Computed values

Compound	System	Functional	Remark	Bader charge of Hf (ground state) [e]	Bader charge of Hf (with the core hole, counting its charge) [e]
pristine monoclinic HfO₂(1̄11)	surface Hf atom (bonded to 5 O, and to N of the adsorbate; 1.1 Å below the adsorbate-free surface's top heavy atom) beside the adsorbed product of the step Hf(NMe2)3* → Hf(NMe2)2* + NMe2* (earlier: Hf(NMe2)4 dissociates at its bond to NMe2), coverage 0.76 per nm²	r2SCAN on r2SCAN+rVV10 geometries	the product may have lower forms	2.59	2.69